First-principles data

## orthorhombic Sr2ZnSbP [Cmc2_1]
r2SCAN+rVV10 results
average QTAIM atomic volume of Sr: 20.4 Å3
average QTAIM atomic volume of Zn: 19.1 Å3
average QTAIM atomic volume of Sb: 47.6 Å3
average QTAIM atomic volume of P: 36.4 Å3

## rhombohedral KRh(SeO4)2 [R-3]
r2SCAN results
average QTAIM atomic volume of K: 21.2 Å3
average QTAIM atomic volume of Rh: 11.6 Å3
average QTAIM atomic volume of Se: 8.5 Å3
average QTAIM atomic volume of O: 15.1 Å3

## trigonal SrBiTeO6 [P-31c]
r2SCAN results
average QTAIM atomic volume of Sr: 18.1 Å3
average QTAIM atomic volume of Bi: 16.3 Å3
average QTAIM atomic volume of Te: 8.7 Å3
average QTAIM atomic volume of O: 16.3 Å3

## Ba5P3 [P63/mcm]
r2SCAN+rVV10 results
average QTAIM atomic volume of Ba: 30.5 Å3
average QTAIM atomic volume of P: 39.9 Å3

## cubic intermetallic Co2Pd [Fd-3m]
r2SCAN results
average QTAIM atomic volume of Co: 10.7 Å3
average QTAIM atomic volume of Pd: 15.9 Å3

## triclinic rubidium tin oxide (Rb2Sn4O7) [P-1]
r2SCAN results
average QTAIM atomic volume of Rb: 24.4 Å3
average QTAIM atomic volume of Sn: 18.3 Å3
average QTAIM atomic volume of O: 15.3 Å3

## hexagonal gold scandium nitride (AuSc3N2) [P6_3/mmc]
r2SCAN results
average QTAIM atomic volume of Au: 27.5 Å3
average QTAIM atomic volume of Sc: 9.7 Å3
average QTAIM atomic volume of N: 14.4 Å3

## hexagonal intermetallic Ag7Au2 [P-62m]
r2SCAN results
average QTAIM atomic volume of Ag: 16.9 Å3
average QTAIM atomic volume of Au: 19.5 Å3

## orthorhombic intermetallic Sc5MgAg6 [Immm]
r2SCAN results
average QTAIM atomic volume of Sc: 12.0 Å3
average QTAIM atomic volume of Mg: 6.8 Å3
average QTAIM atomic volume of Ag: 28.1 Å3

## triclinic C16H15BrCl3NO2 [P-1]
r2SCAN+rVV10 results
average QTAIM atomic volume of C: 9.4 Å3
average QTAIM atomic volume of H: 6.0 Å3
average QTAIM atomic volume of O: 16.4 Å3
average QTAIM atomic volume of N: 14.2 Å3
average QTAIM atomic volume of Br: 36.5 Å3
average QTAIM atomic volume of Cl: 30.2 Å3

## C15H17F2NO2 [P21]
r2SCAN+rVV10 results
average QTAIM atomic volume of C: 8.8 Å3
average QTAIM atomic volume of H: 6.5 Å3
average QTAIM atomic volume of O: 15.2 Å3
average QTAIM atomic volume of N: 10.1 Å3
average QTAIM atomic volume of F: 15.8 Å3

## monoclinic AcSbO4 [P2_1/c]
r2SCAN results
average QTAIM atomic volume of Ac: 22.5 Å3
average QTAIM atomic volume of Sb: 9.1 Å3
average QTAIM atomic volume of O: 15.5 Å3

## SrPb2P2 [R-3m]
r2SCAN+rVV10 results
average QTAIM atomic volume of Sr: 19.1 Å3
average QTAIM atomic volume of Pb: 30.2 Å3
average QTAIM atomic volume of P: 31.1 Å3

## Al2CrS4 [Fd-3m]
r2SCAN results
average QTAIM atomic volume of Al: 4.7 Å3
average QTAIM atomic volume of Cr: 14.0 Å3
average QTAIM atomic volume of S: 26.2 Å3

## AsSe5 [Cm]
r2SCAN+rVV10 results
average QTAIM atomic volume of As: 18.0 Å3
average QTAIM atomic volume of Se: 25.8 Å3

## orthorhombic intermetallic SrLaCu10 [Pmmm]
r2SCAN results
average QTAIM atomic volume of Sr: 17.5 Å3
average QTAIM atomic volume of La: 20.9 Å3
average QTAIM atomic volume of Cu: 14.9 Å3